compound	space group	theory	mean atomic volume [Å³ per atom]
LaRh₂Zn₉	I4₁/amd, tetragonal	r²SCAN	15.8